Relaxed structures from a DFT study of Ta on Si's site at the C core of the Frank partial of vacancy type in SiC (P63mc)

They can include metastable forms and reference structures, such as a clean host or a free molecule. Learned potentials proposed many of the starting structures, and made any amorphous part.

The defect in the dipole's cell (C360Si359Ta, charge -1), relaxed in r2SCAN:
720
Lattice="15.9459 -19.0004 0.0069 16.0182 19.0004 0.1043 0 0 12.3107" pbc="T T T"
C 15.937 -9.072 0.033
Si 19.472 -8.425 0.049
C 21.252 -8.98 0.051
C 14.194 -6.488 0.052
C 19.478 -6.538 0.072
Si 15.977 -5.926 0.07
Si 21.233 -5.858 0.075
C 16.023 -4.055 0.105
C 21.249 -3.992 0.094
C 10.702 -3.723 0.07
Si 17.786 -3.433 0.11
Si 12.529 -3.324 0.107
C 17.86 -1.561 0.149
Si 10.755 3.81 0.119
Si 21.248 3.985 0.145
Si 16.028 4.057 0.147
C 10.716 5.659 0.101
Si 7.128 5.783 0.056
C 21.277 5.844 0.106
C 16.012 5.931 0.118
Si 12.47 6.399 0.109
Si 17.771 6.568 0.113
C 7.13 7.687 0.057
C 12.478 8.274 0.09
C 17.77 8.459 0.089
Si 10.667 8.699 0.08
Si 15.994 9.079 0.088
C 12.639 -1.493 0.192
Si 16.116 -0.932 0.16
Si 21.351 -0.912 0.15
Si 10.901 -0.838 0.246
C 16.109 0.933 0.189
Si 9.073 1.171 0.2
Si 14.367 1.553 0.201
Si 19.532 1.55 0.219
C 14.292 3.415 0.153
C 19.491 3.42 0.153
C 10.944 0.948 0.282
C 21.27 0.916 0.302
Ta 6.811 0.374 1.192
C 25.26 0.46 1.347
C 7.991 -3.376 1.429
Si 4.476 -2.293 1.438
C 4.505 -0.381 1.379
Si 0.807 0.32 1.431
C 16.796 -16.753 1.476
C 18.628 -14.193 1.526
C 13.239 -14.041 1.504
Si 15.039 -13.491 1.517
C 15.046 -11.571 1.545
C 9.733 -11.108 1.521
Si 13.29 -10.826 1.539
C 7.946 -8.405 1.506
Si 11.515 -8.155 1.542
C 6.159 -5.704 1.485
Si 7.968 -5.262 1.472
C 2.634 -2.915 1.452
Si 24.224 -1.101 1.539
C 30.899 -0.306 1.542
Si 27.189 0.529 1.481
C 6.4 2.508 1.523
Si 2.686 2.877 1.48
Si 20.415 -13.496 1.552
C 20.405 -11.567 1.574
Si 18.611 -10.988 1.564
C 18.598 -9.088 1.582
C 13.268 -8.935 1.557
C 23.927 -8.729 1.599
Si 16.829 -8.453 1.579
Si 22.119 -8.294 1.596
C 16.842 -6.563 1.604
C 22.117 -6.426 1.61
C 11.519 -6.275 1.561
Si 18.606 -5.931 1.614
Si 13.334 -5.831 1.592
Si 23.866 -5.703 1.6
C 18.641 -4.059 1.642
C 13.388 -3.981 1.637
C 23.841 -3.883 1.598
Si 15.169 -3.413 1.648
Si 20.39 -3.4 1.642
Si 9.804 -3.044 1.621
Si 25.496 -2.971 1.593
C 29.112 -2.93 1.568
C 27.37 2.518 1.565
Si 29.195 3.023 1.579
Si 8.08 3.385 1.587
Si 23.879 3.795 1.577
C 8.061 5.285 1.608
C 23.935 5.639 1.59
Si 25.757 5.996 1.604
Si 9.792 6.134 1.634
Si 20.415 6.501 1.643
C 9.806 8.012 1.622
Si 7.987 8.394 1.601
C 15.127 8.426 1.632
C 20.418 8.381 1.622
Si 23.995 8.711 1.612
Si 13.335 8.951 1.627
Si 18.656 9.07 1.624
C 13.323 10.85 1.607
C 18.641 10.965 1.606
Si 11.515 11.309 1.6
Si 22.2 11.396 1.606
Si 16.86 11.631 1.604
C 11.498 13.223 1.589
C 16.841 13.55 1.585
Si 13.221 14.093 1.581
Si 18.64 14.169 1.581
Si 14.978 16.756 1.558
C 15.253 -1.548 1.694
C 20.482 -1.54 1.682
Si 13.516 -0.909 1.717
Si 18.721 -0.935 1.691
C 13.527 0.935 1.742
C 18.686 0.929 1.747
Si 16.946 1.563 1.725
C 11.674 3.341 1.683
C 16.893 3.439 1.689
C 22.093 3.355 1.688
Si 13.404 3.996 1.685
Si 18.638 4.053 1.687
C 13.376 5.851 1.654
C 18.641 5.928 1.656
Si 15.127 6.539 1.654
C 9.879 -1.215 1.813
Si 11.771 1.519 1.777
Si 22.164 1.511 1.879
C 8.606 -0.29 2.267
C 7.287 -0.814 2.83
Si 24.479 1.272 2.833
Si 3.596 0.288 2.907
C 14.048 -16.693 3.008
Si 15.886 -16.101 3.018
Si 12.387 -13.303 3.047
Si 8.848 -7.869 3.047
C 8.832 -5.979 3.032
Si 5.292 -4.989 3.017
C 5.312 -3.077 2.99
Si 7.142 -2.65 2.961
C 1.723 -0.327 2.966
C 28.062 -0.27 3.043
C 3.61 2.241 3.007
Si 5.424 2.968 3.044
C 15.921 -14.173 3.051
Si 17.722 -13.554 3.067
C 17.722 -11.632 3.096
C 12.388 -11.39 3.073
Si 15.947 -10.969 3.09
Si 21.266 -10.87 3.124
Si 10.64 -10.579 3.063
C 15.937 -9.072 3.11
C 21.253 -8.982 3.13
C 10.603 -8.691 3.075
Si 14.179 -8.367 3.103
Si 19.473 -8.426 3.127
Si 24.801 -8.029 3.139
C 14.194 -6.489 3.128
C 19.479 -6.539 3.149
C 24.801 -6.159 3.138
Si 15.978 -5.926 3.146
Si 10.658 -5.588 3.103
Si 26.523 -5.261 3.135
Si 22.988 -3.311 3.136
C 26.492 -3.331 3.129
Si 28.161 -2.33 3.102
C 23.15 -1.416 3.111
Si 29.969 0.354 3.076
C 24.7 3.089 3.095
Si 26.548 3.32 3.113
C 5.384 4.922 3.098
C 26.605 5.241 3.138
Si 7.128 5.774 3.136
Si 23.076 6.32 3.141
C 7.13 7.68 3.14
C 23.078 8.192 3.149
C 10.667 10.577 3.142
C 21.301 10.828 3.148
C 15.976 10.98 3.147
Si 14.178 11.557 3.142
Si 19.532 11.569 3.144
C 14.149 13.497 3.124
C 19.512 13.477 3.126
Si 15.932 14.187 3.12
C 15.905 16.115 3.1
Si 17.735 16.747 3.087
Si 21.234 -5.859 3.152
C 16.024 -4.056 3.18
C 21.249 -3.993 3.172
C 10.703 -3.73 3.155
Si 17.786 -3.434 3.186
Si 12.535 -3.339 3.182
C 17.86 -1.561 3.224
Si 16.115 -0.932 3.231
Si 21.352 -0.912 3.227
C 8.995 2.88 3.166
C 14.289 3.414 3.228
C 19.491 3.419 3.23
Si 10.732 3.759 3.212
Si 21.248 3.984 3.223
Si 16.027 4.056 3.223
C 10.696 5.622 3.183
C 21.277 5.844 3.184
C 16.011 5.93 3.197
Si 12.461 6.383 3.189
Si 17.771 6.568 3.191
C 12.473 8.263 3.169
C 17.77 8.459 3.168
Si 10.665 8.696 3.16
Si 21.321 8.943 3.158
Si 15.994 9.078 3.167
C 12.66 -1.511 3.258
Si 10.937 -0.877 3.3
C 10.998 0.913 3.345
C 16.107 0.933 3.26
Si 14.364 1.553 3.267
Si 19.532 1.55 3.295
C 21.27 0.916 3.379
Si 9.174 1.018 3.466
Si 6.319 0.151 4.328
C 4.474 -0.388 4.445
C 25.259 0.46 4.425
C 7.994 -3.388 4.526
C 2.619 -2.918 4.532
Si 4.447 -2.34 4.508
Si 0.798 0.32 4.506
Si 2.681 2.874 4.549
C 16.792 -16.754 4.553
C 18.625 -14.196 4.603
C 13.238 -14.041 4.581
Si 15.039 -13.491 4.594
Si 20.41 -13.495 4.634
C 15.046 -11.572 4.623
C 9.733 -11.109 4.599
Si 18.609 -10.988 4.643
Si 13.29 -10.827 4.616
C 13.269 -8.936 4.635
C 7.946 -8.406 4.586
Si 11.516 -8.157 4.621
C 11.522 -6.278 4.64
C 6.159 -5.706 4.564
Si 7.97 -5.268 4.564
C 29.111 -2.931 4.646
Si 24.224 -1.101 4.617
C 30.895 -0.307 4.62
Si 27.189 0.529 4.559
C 6.352 2.292 4.561
C 27.37 2.517 4.642
Si 14.976 16.754 4.635
C 20.401 -11.567 4.658
C 18.598 -9.088 4.66
C 23.928 -8.733 4.677
Si 16.83 -8.453 4.656
Si 22.12 -8.295 4.674
C 16.842 -6.564 4.681
C 22.117 -6.428 4.688
Si 18.607 -5.932 4.691
Si 13.337 -5.834 4.67
Si 23.866 -5.703 4.678
C 18.641 -4.059 4.718
C 13.393 -3.985 4.714
C 23.841 -3.883 4.676
Si 15.174 -3.416 4.724
Si 20.391 -3.4 4.718
Si 9.802 -3.027 4.693
Si 25.496 -2.971 4.671
Si 29.195 3.022 4.656
Si 8.041 3.312 4.687
Si 23.879 3.794 4.655
C 8.037 5.231 4.685
C 23.935 5.639 4.668
C 13.373 5.845 4.733
C 18.641 5.927 4.734
Si 25.757 5.995 4.681
Si 9.781 6.108 4.713
Si 15.126 6.537 4.731
Si 20.415 6.501 4.721
C 9.8 7.994 4.699
Si 7.985 8.388 4.679
C 15.126 8.424 4.71
C 20.418 8.38 4.702
Si 23.995 8.71 4.69
Si 13.332 8.946 4.705
Si 18.656 9.069 4.705
C 13.322 10.846 4.684
C 18.64 10.964 4.689
Si 11.514 11.307 4.678
Si 22.199 11.394 4.686
Si 16.858 11.629 4.683
C 11.498 13.222 4.667
C 16.838 13.549 4.665
Si 13.22 14.092 4.659
Si 18.635 14.16 4.659
C 15.263 -1.551 4.768
C 20.483 -1.54 4.759
Si 13.53 -0.915 4.789
Si 18.722 -0.935 4.767
C 13.546 0.928 4.816
C 18.686 0.928 4.823
Si 16.946 1.562 4.799
C 11.675 3.325 4.763
C 16.892 3.438 4.765
C 22.093 3.355 4.766
Si 13.405 3.992 4.762
Si 18.638 4.052 4.764
C 9.921 -1.187 4.882
Si 11.801 1.506 4.857
Si 22.163 1.511 4.958
C 8.741 -0.073 5.149
C 7.267 -0.573 5.729
Si 24.479 1.272 5.911
Si 7.178 -2.535 6
C 1.718 -0.331 6.042
Si 3.566 0.292 6.007
C 14.047 -16.694 6.087
Si 15.885 -16.101 6.096
C 15.919 -14.174 6.129
Si 17.72 -13.557 6.144
Si 12.387 -13.303 6.125
Si 10.64 -10.579 6.141
Si 8.85 -7.87 6.127
C 8.838 -5.979 6.112
Si 5.313 -4.965 6.093
C 5.343 -3.025 6.061
C 28.062 -0.27 6.121
C 3.594 2.231 6.085
Si 5.412 2.907 6.109
C 17.72 -11.635 6.174
C 12.388 -11.39 6.151
Si 15.946 -10.97 6.167
Si 21.267 -10.873 6.2
C 15.938 -9.074 6.188
C 21.254 -8.984 6.209
C 10.604 -8.692 6.153
Si 14.18 -8.368 6.18
Si 19.474 -8.428 6.205
Si 24.802 -8.03 6.216
C 14.197 -6.491 6.206
C 19.479 -6.539 6.227
C 24.802 -6.159 6.216
Si 15.98 -5.928 6.223
Si 21.234 -5.859 6.23
Si 10.662 -5.583 6.177
Si 26.523 -5.261 6.212
C 21.248 -3.993 6.25
C 10.708 -3.72 6.223
Si 22.987 -3.311 6.214
C 26.492 -3.331 6.207
Si 28.161 -2.33 6.18
C 23.149 -1.416 6.188
Si 29.967 0.354 6.155
C 24.7 3.089 6.173
Si 26.547 3.32 6.191
C 5.388 4.881 6.159
C 26.605 5.241 6.216
Si 7.122 5.756 6.212
Si 23.075 6.32 6.218
C 7.129 7.667 6.213
C 23.077 8.191 6.227
C 12.471 8.26 6.247
C 17.769 8.458 6.248
Si 10.663 8.69 6.236
Si 21.322 8.945 6.237
Si 15.993 9.077 6.245
C 10.666 10.573 6.218
C 21.303 10.831 6.228
C 15.976 10.98 6.226
Si 14.177 11.555 6.22
Si 19.539 11.577 6.223
C 14.149 13.496 6.202
C 19.527 13.494 6.203
Si 15.93 14.187 6.199
C 15.903 16.115 6.179
Si 17.729 16.744 6.17
C 16.027 -4.057 6.257
Si 17.788 -3.434 6.263
Si 12.543 -3.339 6.256
C 17.866 -1.562 6.3
C 12.682 -1.512 6.334
Si 16.123 -0.934 6.307
Si 21.35 -0.913 6.305
C 16.115 0.931 6.338
Si 14.376 1.551 6.346
C 8.99 2.874 6.258
C 14.291 3.412 6.305
C 19.49 3.419 6.308
Si 10.733 3.752 6.293
Si 21.248 3.984 6.3
Si 16.029 4.056 6.301
C 10.692 5.613 6.261
C 21.276 5.843 6.262
C 16.011 5.929 6.274
Si 12.459 6.38 6.267
Si 17.771 6.567 6.269
Si 10.969 -0.869 6.378
C 11.038 0.921 6.431
Si 19.53 1.549 6.373
C 21.268 0.916 6.457
Si 9.217 1.029 6.545
Si 6.356 0.219 7.381
C 4.495 -0.365 7.514
C 25.259 0.46 7.503
C 16.791 -16.755 7.632
C 6.169 -5.689 7.639
Si 7.976 -5.24 7.628
C 8.004 -3.336 7.577
C 2.631 -2.908 7.609
Si 4.463 -2.315 7.587
Si 0.798 0.32 7.591
Si 27.189 0.529 7.637
C 6.355 2.288 7.643
Si 2.677 2.872 7.634
C 18.625 -14.201 7.68
C 13.238 -14.041 7.659
Si 15.038 -13.491 7.672
Si 20.414 -13.516 7.706
C 15.046 -11.572 7.701
C 20.404 -11.58 7.73
C 9.733 -11.109 7.677
Si 18.611 -10.993 7.719
Si 13.29 -10.827 7.694
C 18.599 -9.091 7.737
C 13.27 -8.935 7.712
Si 16.83 -8.454 7.734
C 7.945 -8.405 7.662
Si 11.517 -8.156 7.696
C 11.525 -6.277 7.713
Si 13.34 -5.835 7.747
Si 25.496 -2.971 7.748
C 29.111 -2.931 7.724
Si 24.223 -1.101 7.695
C 30.897 -0.307 7.699
C 27.37 2.517 7.72
Si 29.195 3.023 7.735
Si 23.878 3.794 7.733
C 23.935 5.639 7.745
C 11.498 13.222 7.744
C 16.843 13.553 7.741
Si 13.22 14.092 7.737
Si 18.642 14.169 7.737
Si 14.976 16.755 7.715
C 23.927 -8.733 7.752
Si 22.12 -8.294 7.751
C 16.842 -6.564 7.76
C 22.117 -6.427 7.766
Si 18.607 -5.931 7.769
Si 23.866 -5.703 7.755
C 18.64 -4.059 7.797
C 13.399 -3.986 7.789
C 23.841 -3.883 7.753
Si 15.179 -3.417 7.801
Si 20.39 -3.4 7.797
Si 9.821 -3.018 7.764
C 15.276 -1.553 7.845
C 20.482 -1.541 7.838
Si 18.72 -0.936 7.847
Si 8.04 3.318 7.772
C 11.682 3.329 7.842
C 16.894 3.437 7.843
C 22.093 3.355 7.844
Si 13.41 3.993 7.84
Si 18.639 4.052 7.842
C 8.032 5.233 7.763
C 13.375 5.846 7.81
C 18.641 5.927 7.811
Si 25.757 5.996 7.759
Si 9.78 6.107 7.791
Si 15.127 6.538 7.809
Si 20.415 6.501 7.799
C 9.799 7.993 7.776
Si 7.984 8.389 7.752
C 15.125 8.424 7.788
C 20.418 8.382 7.78
Si 23.995 8.71 7.768
Si 13.332 8.946 7.782
Si 18.657 9.072 7.782
C 13.322 10.846 7.762
C 18.643 10.97 7.765
Si 11.514 11.307 7.755
Si 22.204 11.403 7.762
Si 16.861 11.632 7.76
C 9.954 -1.183 7.946
Si 13.55 -0.915 7.866
C 13.566 0.928 7.897
C 18.685 0.928 7.903
Si 11.828 1.513 7.941
Si 16.945 1.561 7.88
Si 22.163 1.511 8.035
C 8.762 -0.075 8.165
C 7.294 -0.57 8.748
Si 24.479 1.272 8.989
C 5.356 -3.013 9.135
Si 7.193 -2.522 9.07
C 1.729 -0.327 9.12
Si 3.584 0.298 9.093
C 14.048 -16.693 9.165
Si 15.886 -16.101 9.177
C 15.92 -14.174 9.207
Si 17.721 -13.557 9.223
Si 12.387 -13.302 9.203
C 12.387 -11.389 9.229
Si 15.946 -10.97 9.245
Si 10.641 -10.578 9.219
C 10.605 -8.689 9.229
Si 8.851 -7.866 9.199
C 8.841 -5.973 9.178
Si 10.666 -5.584 9.249
Si 5.32 -4.956 9.172
C 28.062 -0.27 9.198
Si 29.968 0.355 9.234
C 3.6 2.234 9.168
Si 5.419 2.905 9.2
C 5.39 4.881 9.238
C 17.721 -11.634 9.251
Si 21.264 -10.868 9.273
C 15.937 -9.073 9.266
C 21.252 -8.981 9.284
Si 14.18 -8.367 9.259
Si 19.472 -8.426 9.282
Si 24.801 -8.029 9.293
C 14.195 -6.488 9.286
C 19.478 -6.538 9.305
C 24.801 -6.159 9.293
Si 15.978 -5.926 9.303
Si 21.233 -5.858 9.308
Si 26.523 -5.26 9.289
C 16.024 -4.056 9.338
C 21.248 -3.992 9.327
C 10.719 -3.724 9.292
Si 17.787 -3.434 9.343
Si 12.551 -3.338 9.331
Si 22.987 -3.311 9.292
C 26.492 -3.331 9.284
Si 28.161 -2.33 9.258
C 23.149 -1.415 9.266
C 8.994 2.875 9.329
C 24.7 3.089 9.25
Si 26.547 3.32 9.269
C 26.605 5.241 9.294
C 10.693 5.617 9.338
Si 7.116 5.777 9.283
C 21.277 5.843 9.339
Si 23.075 6.321 9.296
Si 12.461 6.382 9.344
Si 17.772 6.568 9.346
C 7.126 7.681 9.284
C 23.077 8.192 9.304
C 12.471 8.262 9.325
C 17.77 8.46 9.324
Si 10.663 8.694 9.312
Si 21.322 8.948 9.314
Si 15.995 9.079 9.322
C 10.666 10.575 9.294
C 21.305 10.836 9.303
C 15.977 10.982 9.302
Si 14.179 11.558 9.296
Si 19.541 11.582 9.3
C 14.151 13.498 9.279
C 19.533 13.501 9.28
Si 15.934 14.189 9.277
C 15.908 16.117 9.257
Si 17.738 16.749 9.251
C 17.861 -1.562 9.383
C 12.706 -1.514 9.403
Si 11.005 -0.868 9.443
Si 16.118 -0.934 9.393
Si 21.351 -0.912 9.383
C 16.112 0.931 9.423
Si 14.373 1.551 9.435
C 14.296 3.412 9.383
C 19.49 3.419 9.386
Si 10.738 3.755 9.371
Si 21.247 3.984 9.378
Si 16.031 4.056 9.378
C 16.013 5.93 9.351
C 11.049 0.923 9.499
C 21.268 0.916 9.535
Si 19.53 1.549 9.452
Si 9.23 1.022 9.576
Si 6.385 0.199 10.471
C 8.024 -3.361 10.638
C 4.518 -0.367 10.594
C 25.259 0.46 10.58
C 16.796 -16.753 10.711
C 13.239 -14.041 10.737
C 7.947 -8.402 10.737
C 6.171 -5.688 10.717
Si 7.982 -5.25 10.699
C 2.638 -2.905 10.687
Si 4.474 -2.312 10.668
Si 0.805 0.321 10.671
Si 27.189 0.529 10.715
C 6.379 2.303 10.745
Si 2.686 2.874 10.72
C 18.627 -14.196 10.758
Si 15.039 -13.491 10.75
Si 20.413 -13.499 10.781
C 15.046 -11.571 10.778
C 20.403 -11.569 10.802
C 9.733 -11.108 10.754
Si 18.61 -10.989 10.795
Si 13.29 -10.826 10.772
C 18.598 -9.088 10.815
C 13.269 -8.935 10.79
C 23.926 -8.729 10.83
Si 16.829 -8.453 10.812
Si 22.118 -8.293 10.828
Si 11.516 -8.155 10.775
C 16.841 -6.563 10.838
C 22.116 -6.426 10.843
C 11.521 -6.275 10.792
Si 18.606 -5.931 10.847
Si 13.336 -5.83 10.828
Si 23.865 -5.703 10.833
C 23.841 -3.883 10.831
Si 9.837 -3.026 10.83
Si 25.496 -2.971 10.826
C 29.112 -2.93 10.801
Si 24.224 -1.101 10.773
C 30.899 -0.306 10.775
C 27.37 2.518 10.798
Si 29.195 3.023 10.812
Si 8.055 3.379 10.834
Si 23.879 3.794 10.81
C 8.027 5.277 10.824
C 23.935 5.639 10.823
Si 25.757 5.996 10.837
Si 7.984 8.394 10.83
Si 23.995 8.712 10.844
C 13.323 10.85 10.837
C 18.644 10.971 10.841
Si 11.515 11.309 10.832
Si 22.204 11.405 10.84
Si 16.862 11.634 10.838
C 11.498 13.223 10.821
C 16.846 13.555 10.819
Si 13.221 14.093 10.814
Si 18.646 14.173 10.816
Si 14.979 16.757 10.793
C 18.64 -4.058 10.875
C 13.39 -3.979 10.875
Si 15.172 -3.414 10.884
Si 20.39 -3.4 10.875
C 15.258 -1.549 10.933
C 20.482 -1.54 10.916
Si 18.72 -0.935 10.926
C 11.691 3.335 10.916
C 16.893 3.438 10.923
C 22.093 3.355 10.921
Si 13.415 3.996 10.915
Si 18.639 4.053 10.92
C 13.379 5.85 10.886
C 18.641 5.927 10.889
Si 9.784 6.126 10.866
Si 15.129 6.539 10.885
Si 20.415 6.502 10.876
C 9.801 8.007 10.851
C 15.127 8.426 10.864
C 20.418 8.382 10.855
Si 13.335 8.951 10.858
Si 18.657 9.073 10.858
C 10.001 -1.195 10.983
Si 13.522 -0.912 10.962
C 13.543 0.93 10.986
C 18.686 0.928 10.982
Si 11.795 1.515 11.038
Si 16.946 1.562 10.961
C 8.832 -0.13 11.136
Si 22.163 1.511 11.113
C 7.454 -0.662 11.728
Si 7.21 -2.558 12.131
Si 24.479 1.272 12.066
C 14.049 -16.693 12.242
C 5.363 -3.014 12.213
C 1.732 -0.324 12.193
Si 3.622 0.295 12.198
Si 15.887 -16.1 12.254
C 15.921 -14.173 12.285
Si 17.723 -13.555 12.3
Si 12.387 -13.302 12.28
C 17.722 -11.632 12.328
C 12.388 -11.389 12.306
Si 15.947 -10.969 12.322
Si 10.641 -10.578 12.296
C 10.604 -8.689 12.307
Si 14.179 -8.367 12.336
Si 8.849 -7.867 12.278
C 8.835 -5.977 12.259
Si 10.659 -5.584 12.331
Si 5.319 -4.955 12.251
Si 28.162 -2.33 12.335
C 23.15 -1.416 12.344
C 28.063 -0.27 12.276
Si 29.97 0.355 12.311
C 3.616 2.245 12.251
Si 5.431 2.953 12.286
C 9.046 3.029 12.347
C 24.7 3.089 12.328
Si 26.547 3.32 12.347
C 5.387 4.917 12.308
C 15.909 16.118 12.333
Si 17.742 16.753 12.33
Si 21.266 -10.868 12.352
Si 24.801 -8.028 12.371
C 24.801 -6.158 12.371
Si 26.523 -5.26 12.367
Si 22.988 -3.311 12.369
C 26.492 -3.331 12.361
C 26.605 5.241 12.371
Si 23.076 6.321 12.373
C 23.078 8.193 12.381
Si 21.322 8.946 12.39
C 10.667 10.579 12.372
C 21.304 10.832 12.378
C 15.976 10.981 12.379
Si 14.178 11.558 12.374
Si 19.541 11.581 12.377
C 14.15 13.498 12.356
C 19.532 13.499 12.358
Si 15.933 14.19 12.354
